We ran PBE0-D3(BJ) on the gas-phase reaction Al(iPr)3 + H2O → Al(iPr)2(OH) + C3H8 (remark: not checked against measurements) and found that its 298 K reaction enthalpy is -153.6 kJ/mol and its molar reaction entropy Δ_rS_m at 298 K and 1 bar is 13 J/(mol K).
We ran HSE06 + Boltzmann transport with a constant relaxation time on Y4Co3Ga16 [P4/mmm, #123] (r2SCAN structure) (remark: the same calculation in r2SCAN missed its lab check on Hall coefficients for a constant mean free path; so anisotropic that a polycrystal's value can lie far from the mean) and found that its ordinary low-field Hall coefficient R_H for B ∥ a at 295 K (negative for electrons) is -14.3 ×10⁻¹⁰ m³/C, its low-field ordinary R_H (295 K, H ∥ c) is 1.19 ×10⁻¹⁰ m³/C and its orientation-averaged normal Hall coefficient at 295 K (low field, negative for n-type conduction) is -9.13 ×10⁻¹⁰ m³/C.